DFT results

NbBGe2 (R3m) by PET-MAD-S 1.6 (machine-learned potential) => cell volume per atom 15.4 Å³ per atom
lutetium orthoaluminate (P6₃/mmc) by PET-OMAD-S (machine-learned potential) (remark: doubtful: it relaxed to a cell whose proportions differ from the given one's by over 8%) => cell volume per atom 11.3 Å³ per atom
Laves phase Bi₂Rb, ε_biax = -1% in the (001) plane by revPBE => cell volume per atom 40.1 Å³ per atom
HfTiZr2O8 (P-42m), -1.5% uniaxial strain along [001] by PET-MAD-S 1.6 (machine-learned potential) => cell volume per atom 10.8 Å³ per atom